First-principles data

vitreous Ta2O5, one Ar atom
functional: r²SCAN on r²SCAN+rVV10 geometries
remark: not checked against measurements; a learned potential made the glass; in some cells one of the path's saddles is unconfirmed, so the barrier may be too low
median E_a for permeation (highest transition state on the easiest route through the glass vs. the free gas, n = 5 cells): 3.56 eV
overall diffusion barrier along the optimal minimum-energy path (MEP) through the glass, referenced to the lowest-energy site (5-cell median): 3.07 eV

a free-standing (101) film of 8 cation layers cut from non-polar orthorhombic (Pbcn) ZrO2, indexed on a 5.0 × 5.6 × 5.2 Å cell, with 3 H2O taken up on each face per 41 Å² cell
functional: r²SCAN+rVV10
remark: not checked against measurements; the Pbcn crystal isn't quite a minimum
energy with respect to the bulk monoclinic (P21/c) phase and isolated H2O at 0 K: 99.2 meV per cation

*RuCl(CO)2 → *RuCl(CO) + *CO on the Al-terminated (100) facet of RuAl
functional: rev-vdW-DF2
remark: this method puts whole depositions too far uphill
reaction energy E_rxn, non-interacting separate adsorbates: 1.23 eV

wurtzite aluminum nitride, H–vacancy defect pair (H_i–V_N), charge +1, spin 1/2, about C1 symmetry, nucleus: N with 4 Al at 1.85 to 1.90 Å, 1.85 Å from the atom with the most spin, mean of 2 alike
functional: HSE
remark: this charge is never the stable one; the sign means little, as η is near 1
¹⁴N quadrupole coupling constant e²qQ/h: 0.15 MHz
η_EFG: 1

amorphous SiO2 with 4.1 OH per nm², tetrakis(dimethylamido)hafnium adsorbed on a full inhibitor layer of methanesulfonic acid (bound by MeSO3H + OH* → CH3SO3* + H2O; 3.4 per nm²), 1.45 nm² cell, gas at 10 Pa
functional: transition-state theory on r²SCAN+rVV10
remark: not checked against measurements; one patch of a glass that a learned potential made; the adsorbed precursor has a lower state, perhaps behind a barrier; the slab has a lower form; with estimated vibrations
common logarithm of the fraction of sites occupied by the intact molecule at equilibrium at 250 °C, disregarding reactions: -10.3

amorphous In-Ga-Zn oxide (In:Ga:Zn = 3:1:1), O atom (bonded to 3 In and 1 Zn; 1.63 Å from the defect) at interstitial H (charge +1; as a hydroxyl; nearest metals In at 2.4 Å, In at 2.8 Å, Zn at 2.8 Å, In at 2.8 Å and In at 2.9 Å)
functional: r²SCAN
remark: not checked against measurements; a learned potential made the glass; without the cell's charged background, about 0.2 eV higher per unit of positive charge; with the core hole its sign may differ
initial-state O 1s core-level shift (CLS) from the mean O binding energy in the defect-free film: -0.13 eV
initial-state chemical shift of the O 1s XPS binding energy from the same atom's defect-free value: 0.28 eV

reaction TiI4(gas) + 2 SiH4(gas) ⟶ TiSi2(solid) + 2 H2(gas) + 4 HI(gas)
functional: rev-vdW-DF2
remark: this method missed its lab check, putting depositions too far uphill
electronic energy of reaction: 2.41 eV
reaction free energy ΔG(T = 200 °C, p_i = 1 bar for each gas): 0.56 eV
reaction free energy ΔG(T = 300 °C, p_i = 1 bar for each gas): 0.22 eV
reaction free energy ΔG(T = 400 °C, p_i = 1 bar for each gas): -0.12 eV

Sb adatom on free-standing monolayer phosphorene
functional: HSE
upper end of the range of stable charges: 1 e
most negative stable charge state: -1 e